isolated Mo atom on a suspended pristine GaSe monolayer
functional: rev-vdW-DF2 on r2SCAN+rVV10 geometries
remark: the same calculation in r2SCAN+rVV10 missed its lab check; the top is a crossing of two electronic states
saddle-point energy for permeation relative to the free atom: -0.66 eV

one Re atom on free-standing graphene with a four-atom vacancy (one C plus its three nearest neighbours removed) whose 6 rim atoms each carry one H
functional: RPBE on r2SCAN+rVV10 geometries
remark: the same calculation in r2SCAN+rVV10 missed its lab check; a second code binds it more weakly
saddle-point energy for permeation relative to the free atom: -0.70 eV

one K atom on defect-free freestanding single-layer 1T-SnS2
functional: RPBE on r2SCAN+rVV10 geometries
remark: the same calculation in r2SCAN+rVV10 missed its lab check; may not be converged
saddle-point energy for permeation relative to the free atom: 1.87 eV

isolated Re atom on a suspended pristine GaS monolayer
functional: RPBE on r2SCAN+rVV10 geometries
remark: the same calculation in r2SCAN+rVV10 missed its lab check; may not be converged; a second code binds it more weakly; the highest hop lies on one face, not in the crossing
saddle-point energy for permeation relative to the free atom: 0.38 eV

atomic selenium (one atom) on a free-standing pristine two-layer sheet of hexagonal SiO2
functional: r2SCAN+rVV10
remark: not checked against measurements; roughly relaxed, and needn't be a minimum or a saddle
energy relative to the free atom (held at the neck of the widest channel): 0.82 eV

one Co adatom on defective free-standing monolayer 1T-PtSe2 (one Pt vacancy)
functional: r2SCAN+rVV10
remark: this method missed its lab check; may not be converged
saddle-point energy for permeation relative to the free atom: -2.29 eV
energy at the through-sheet saddle point with respect to bulk cobalt: 2.60 eV
saddle-point energy for permeation through the sheet, relative to an adatom on the pristine sheet: 0.02 eV

1H-MoS2 monolayer, free-standing, with two side-by-side S vacancies in the upper S plane and one Ta atom
functional: r2SCAN+rVV10
remark: this method missed its lab check
saddle-point energy for permeation relative to the free atom: -4.02 eV
energy at the through-sheet saddle point with respect to bulk tantalum: 4.28 eV
saddle-point energy for permeation through the sheet, relative to an adatom on the pristine sheet: -0.90 eV

isolated W atom on defective free-standing ML 1T-TiS2 (one V_S, upper S sublayer)
functional: HSE06+rVV10 on r2SCAN+rVV10 geometries
remark: the same calculation in r2SCAN+rVV10 missed its lab check; a lower path may be missing; the highest hop lies on one face, not in the crossing
saddle-point energy for permeation relative to the free atom: -3.52 eV
saddle-point energy for permeation through the sheet, relative to an adatom on the pristine sheet: 1.76 eV

one Y atom on free-standing monolayer 1T-PtSe2 with one Se vacancy in the upper face
functional: r2SCAN+rVV10
remark: this method missed its lab check
saddle-point energy for permeation relative to the free atom: -5.03 eV
energy at the through-sheet saddle point with respect to bulk yttrium: -0.70 eV
saddle-point energy for permeation through the sheet, relative to an adatom on the pristine sheet: -0.46 eV

one Sn atom on unsupported monolayer 1H-MoS2 with a 21.8° tilt boundary of pentagon-heptagon pairs, S-S bonded
functional: HSE06+rVV10 on r2SCAN+rVV10 geometries
remark: the same calculation in r2SCAN+rVV10 missed its lab check; the top is a crossing of two electronic states
saddle-point energy for permeation relative to the free atom: -1.20 eV
saddle-point energy for permeation through the sheet, relative to an adatom on the pristine sheet: -0.04 eV

one K atom on defect-free freestanding single-layer 1T-HfS2
functional: rev-vdW-DF2 on r2SCAN+rVV10 geometries
remark: the same calculation in r2SCAN+rVV10 missed its lab check; may not be converged
saddle-point energy for permeation relative to the free atom: 3.75 eV

one W atom on free-standing pristine monolayer 1H-WSe2, at 2% biaxial tension
functional: rev-vdW-DF2 on r2SCAN+rVV10 geometries
remark: the same calculation in r2SCAN+rVV10 missed its lab check; the top is a crossing of two electronic states
saddle-point energy for permeation relative to the free atom: -1.31 eV

K adatom on a free-standing 1T-TiS2 monolayer with a nearest-neighbour S divacancy across the layer, one vacancy in the top and one in the bottom face
functional: HSE06+rVV10 on r2SCAN+rVV10 geometries
remark: the same calculation in r2SCAN+rVV10 missed its lab check; the empty opening is metastable
saddle-point energy for permeation relative to the free atom: -0.82 eV
saddle-point energy for permeation through the sheet, relative to an adatom on the pristine sheet: 2.35 eV

one Mo atom on free-standing pristine monolayer 1H-WSe2, at 6% biaxial tension
functional: r2SCAN+rVV10
remark: this method missed its lab check; may not be converged
saddle-point energy for permeation relative to the free atom: -1.03 eV
energy at the through-sheet saddle point with respect to bulk molybdenum: 4.96 eV

one Ir atom on free-standing monolayer 1H-MoSe2 with a vacancy of one Mo and three of its Se neighbours (cut from the upper face)
functional: RPBE on r2SCAN+rVV10 geometries
remark: the same calculation in r2SCAN+rVV10 missed its lab check; the top is a crossing of two electronic states
saddle-point energy for permeation relative to the free atom: -6.77 eV
saddle-point energy for permeation through the sheet, relative to an adatom on the pristine sheet: -4.58 eV

one Cr atom on free-standing monolayer GaSe with one Se vacancy in the upper face
functional: HSE06+rVV10 on r2SCAN+rVV10 geometries
remark: the same calculation in r2SCAN+rVV10 missed its lab check; the highest hop lies on one face, not in the crossing
saddle-point energy for permeation relative to the free atom: -0.90 eV
saddle-point energy for permeation through the sheet, relative to an adatom on the pristine sheet: -0.19 eV

one Nb atom on free-standing graphene with a four-atom vacancy (one C plus its three nearest neighbours removed) whose 6 rim atoms each carry one H
functional: RPBE on r2SCAN+rVV10 geometries
remark: the same calculation in r2SCAN+rVV10 missed its lab check
saddle-point energy for permeation relative to the free atom: -2.24 eV
saddle-point energy for permeation through the sheet, relative to an adatom on the pristine sheet: -1.51 eV

single K atom on freestanding 1H-NbS2 monolayer with an S divacancy formed by removing the top and bottom S atoms of one column
functional: r2SCAN+rVV10 on rev-vdW-DF2 geometries
remark: this method missed its lab check; noisy, as this method makes the sheet falsely magnetic
saddle-point energy for permeation relative to the free atom: 0.67 eV
saddle-point energy for permeation through the sheet, relative to an adatom on the pristine sheet: 4.32 eV

isolated Mo atom on defective free-standing ML 1T-ZrS2 (one V_S, upper S sublayer)
functional: HSE06+rVV10 on r2SCAN+rVV10 geometries
remark: the same calculation in r2SCAN+rVV10 missed its lab check; the top is a crossing of two electronic states
saddle-point energy for permeation relative to the free atom: -1.26 eV
saddle-point energy for permeation through the sheet, relative to an adatom on the pristine sheet: 2.25 eV

isolated zirconium atom on a free-standing hexagonal BN monolayer with a divacancy
functional: rev-vdW-DF2 on r2SCAN+rVV10 geometries
remark: the same calculation in r2SCAN+rVV10 missed its lab check; an electronic state is unsure
saddle-point energy for permeation relative to the free atom: -7.87 eV
saddle-point energy for permeation through the sheet, relative to an adatom on the pristine sheet: -6.78 eV

single Li atom on freestanding 1H-MoS2 monolayer with an S divacancy formed by removing the top and bottom S atoms of one column
functional: HSE06+rVV10 on r2SCAN+rVV10 geometries
remark: the same calculation in r2SCAN+rVV10 missed its lab check; the path crosses beside the opening
saddle-point energy for permeation relative to the free atom: 1.80 eV
saddle-point energy for permeation through the sheet, relative to an adatom on the pristine sheet: 3.72 eV

one Al atom on free-standing graphene with a six-atom hole (one ring) whose 6 rim atoms each carry one F
functional: RPBE on r2SCAN+rVV10 geometries
remark: the same calculation in r2SCAN+rVV10 missed its lab check
saddle-point energy for permeation relative to the free atom: 0.03 eV
saddle-point energy for permeation through the sheet, relative to an adatom on the pristine sheet: 0.68 eV

one Ni atom on free-standing monolayer 1H-MoS2 with O in place of both S atoms of one column
functional: RPBE on r2SCAN+rVV10 geometries
remark: the same calculation in r2SCAN+rVV10 missed its lab check
saddle-point energy for permeation relative to the free atom: 1.63 eV
saddle-point energy for permeation through the sheet, relative to an adatom on the pristine sheet: 4.28 eV

one Si atom on free-standing graphene with a six-atom hole (one ring) whose 6 rim atoms are replaced by N
functional: r2SCAN+rVV10
remark: not checked against measurements; roughly relaxed, and needn't be a minimum or a saddle
energy relative to the free atom (held at the neck of the widest channel): -3.66 eV